First-principles data

[r2SCAN on HSE06 geometries] 4H-SiC, carbon–titanium defect pair (CSi–TiSi), 4H polytype, charge -1, spin 1/2, on the quasi-cubic site of Si and the quasi-cubic site of Si, about C1 symmetry, nucleus: Si with 4 C at 1.83 to 1.90 Å, 3.03 Å from the atom with the most spin (remark: the isotropic part lacks core polarization): isotropic ²⁹Si hyperfine coupling a = -42.1 MHz, axial ²⁹Si hyperfine coupling b (A∥ = a + 2b) = -0.80 MHz
[HSE06 on r2SCAN geometries] HCl-treated Si(110) (starting termination of one H per top Si, uptake of 3.2 HCl per nm²), recoil ejection of H from the surface, H atom 0.97 Å below the topmost atom, with 1 H-Si bond to the surface, recoil along the outward surface normal, 1.25 nm² cell, 0 K (remark: the same calculation in r2SCAN missed its lab check on differences between elements' cohesive energies): frozen-atom removal energy (to take neutral H far away with every atom frozen) = 3.71 eV
[r2SCAN+rVV10] WCl5 on fluorinated rutile TiO2(110) (5.2 terminal F and 5.2 bridging F per nm²), molecular adsorption, coverage 0.87 nm⁻² (remark: not checked against measurements; a self-trapped state could be lower; the gap nearly closes, so it's sensitive to the cell and method; depends on the slab's thickness; the surface is metastable, as it has a lower form): adsorption energy (negative if bound) = -1.24 eV
[r2SCAN with HSE06 band edges] MgZn3Se4 (space group P-43m, no. 215), selenium-site antimony (SbSe), ordered phase of the alloy (remark: a charge may not be stable; an unsure finite-size correction; the host's gap may be too narrow; this method missed its lab check): transition level above valence band (+4/+3) = 0.06 eV, transition level below conduction band (+4/+3) = 2.58 eV